| Formula | Symmetry | System | Theory | Remark | Result |
|---|---|---|---|---|---|
| ScCd8Al7Sb8Te8 | P1, #1 | - | HSEsol | - | theoretical Eg 2.00 eV |
| SrAuO2 | C2/m, #12 | He interstitial defect | DFT-r2SCAN | - | net spin moment change of the simulation cell after inserting one helium atom 0.00 μ_B |
| Ta4Nb5W2 | P-1, #2 | - | DFT-r2SCAN | - | specific surface energy of the easiest face in its most favourable termination 2.45 J/m2; electron work function for the energetically most favorable surface orientation and termination 3.86 eV |
| Y2CuGe3 | Fmmm, #69 | - | DFT-PBEsol | - | net magnetic moment μ 0.00 μB/atom |
| Na3SF | Pnma, #62 | (121)-oriented surface | r2SCAN+rVV10 | perhaps lowered by a distortion | E_surf 0.47 J/m2 |
| NaTa3O8 | Ibam, #72 | (011)-oriented surface | DFT-r2SCAN | - | E_surf 1.05 J/m2 |
| ZnBeSi2N4 | Pc | - | optB86b-vdW | - | calculated density 4.12 g cm⁻³; energy above the convex hull of competing phases 28 meV/atom |
| ZnSiSb2 | I-42d | - | HSEsol | - | formation enthalpy -0.02 eV per atom |
| La2Ni | Pnma, #62 | (011)-oriented surface, no spin | DFT-r2SCAN | - | E_surf 0.86 J/m2 |
| Mg3CdS4 | I-42m, #121 | - | r2SCAN+rVV10 | - | modulus of rigidity 19 GPa; tensile modulus 53 GPa |
| AgSb7Te16F48 | P1, #1 | - | r2SCAN+rVV10 | - | calculated density 5.06 g cm⁻³; energy above the convex hull of competing phases 108 meV/atom; cohesive energy (E_coh) 3.40 eV per atom |
| KDyO2 | R-3m, #166 | neutral O vacancy defect | DFT-r2SCAN | 4f moments left out | vacancy-induced change in total magnetic moment 0.00 μ_B |